DFT results

We ran r2SCAN meta-GGA on CSi₇ in Pm, monoclinic and found that its volume per atom is 17.3 Å³ per atom.